Formula & Symmetry & Method & Effective mass of electrons [m₀] \\
\hline
orthorhombic CaMo2O(PO4)2 & Pnma & r2SCAN+U & 2.30 \\
Ag2ZnSnTe3S & Cm & HSE06+SOC & 0.12 \\
Dy4B6O15 & C2/c & r2SCAN & 1.70 \\
monoclinic LuBiO4 & P2/c & r2SCAN & 0.33 \\
monoclinic Li2ZrF6 & C2/c & r2SCAN & 11.00 \\
tetragonal InPaGe2O8 & I-4m2 & r2SCAN & 4.10 \\
monoclinic Tl2PbCeSe4 & P2/m & r2SCAN+rVV10 & 16.00 \\
monoclinic GaZrBr7 & Pc & r2SCAN+rVV10 & 5.00 \\
wolframite-type MgWO4 & - & r2SCAN & 2.80 \\
monoclinic InS2BrO8 & C2/m & r2SCAN & 0.84 \\
monoclinic Ca5FeO6 & C2/m & r2SCAN+U & 1.10 \\
monoclinic MgTa2Rh3Sb3 & Cc & r2SCAN & 0.81 \\
orthorhombic CsTcF5 & Imma & r2SCAN & 1.20 \\
monoclinic Pb2MgUO6 & P21/c & r2SCAN & 11.00 \\
monoclinic Pr3Si2S8Br & C2/c & r2SCAN & 1.60 \\
monoclinic Rb2NaInI4 & P2/m & r2SCAN+rVV10 & 0.59 \\
chalcopyrite CuBSe2 & I-42d & r2SCAN & 0.44 \\
triclinic V(SO4)F & P-1 & r2SCAN+U & 6.50 \\
triclinic Ca3Cr3(PO4)4 & P-1 & r2SCAN+U & 38.00 \\
SbOF & P21/m & r2SCAN+rVV10 & 1.10 \\
monoclinic SrW2O6 & C2/m & r2SCAN+U & 4.90 \\
orthorhombic CsHoZnSe3 & Cmcm & r2SCAN+rVV10 & 0.58 \\
triclinic Ca3Mn2W2O12 & P1 & r2SCAN+U & 1.00 \\
rhombohedral Cr2(SO4)3 & R-3 & r2SCAN+U & 4.40 \\